Simulation summary

Ni3CuGa2 (P4/mmm, no. 123) / r2SCAN meta-GGA / occupation n_4p per Ga atom: 2.5 / occupied Ga 4p band centre relative to EF: -4.70 eV
AgSn5 (Cmmm) / r2SCAN meta-GGA / occupation n_4d per Ag atom: 9.8 / occupied Ag 4d band centre relative to EF: -5.08 eV / occupation n_5s per Sn atom: 1.7 / occupied Sn 5s band centre relative to EF: -6.61 eV / occupation n_5p per Sn atom: 2.4 / occupied Sn 5p band centre relative to EF: -3.29 eV
Cu3Au5 (Cmmm, no. 65) / r2SCAN meta-GGA / occupation n_3d per Cu atom: 9.8 / occupied Cu 3d band centre relative to EF: -2.40 eV / occupation n_5d per Au atom: 9.7 / occupied Au 5d band centre relative to EF: -4.71 eV
Ba2SrGe6 (Immm) / r2SCAN meta-GGA / occupation n_5p per Ba atom: 6.0 / occupied Ba 5p band centre relative to EF: -14.00 eV / occupation n_4s per Ge atom: 1.5 / occupied Ge 4s band centre relative to EF: -8.58 eV / occupation n_4p per Ge atom: 3.2 / occupied Ge 4p band centre relative to EF: -2.72 eV